First-principles data

r2SCAN gives LaYPd2 [P4/mmm] (on the lattice of LaYAg2) a basal-plane ρλ of 10.70 10⁻¹⁶ Ω m² and a c-axis resistivity scaling figure of merit (ρ0λ) of 11.92 10⁻¹⁶ Ω m².
r2SCAN gives ZrTiN2 [R-3m] a basal-plane ρλ of 7.301 10⁻¹⁶ Ω m², a c-axis resistivity scaling figure of merit (ρ0λ) of 6.602 10⁻¹⁶ Ω m² and a relative total energy (P-6m2 phase taken as zero) of -94.49 meV atom⁻¹.
PBEsol gives BaGaSi [P-6m2, No. 187] a basal-plane ρλ of 16.40 10⁻¹⁶ Ω m² and a c-axis resistivity scaling figure of merit (ρ0λ) of 44.91 10⁻¹⁶ Ω m².
r2SCAN predicts that LaHfP2 [R-3m, No. 166] has a basal-plane ρλ of 15.81 10⁻¹⁶ Ω m² and a c-axis resistivity scaling figure of merit (ρ0λ) of 17.03 10⁻¹⁶ Ω m².
PBEsol predicts that Ag2LaPtGa [I4mm, No. 107] has a basal-plane ρλ of 17.86 10⁻¹⁶ Ω m², a c-axis resistivity scaling figure of merit (ρ0λ) of 20.73 10⁻¹⁶ Ω m², a ν_VRH of 0.344, a longitudinal acoustic velocity (polycrystalline average) of 3.804 km/s, a transverse sound velocity vt of the polycrystalline aggregate of 1.856 km/s and a Debye temperature from elastic constants of 228.5 K.
PBEsol predicts that Zr3CN2 [P-3m1, No. 164] has a basal-plane ρλ of 8.664 10⁻¹⁶ Ω m², a c-axis resistivity scaling figure of merit (ρ0λ) of 8.633 10⁻¹⁶ Ω m², a ν_VRH of 0.230, a longitudinal acoustic velocity (polycrystalline average) of 8.206 km/s, a transverse sound velocity vt of the polycrystalline aggregate of 4.860 km/s and a Debye temperature from elastic constants of 697.7 K.
GAM gives TiCuAl2 [I-4m2, No. 119] a basal-plane ρλ of 11.20 10⁻¹⁶ Ω m² and a c-axis resistivity scaling figure of merit (ρ0λ) of 8.208 10⁻¹⁶ Ω m².
r2SCAN gives TaAuCu [P-6m2, No. 187] a basal-plane ρλ of 28.73 10⁻¹⁶ Ω m² and a c-axis resistivity scaling figure of merit (ρ0λ) of 7.646 10⁻¹⁶ Ω m².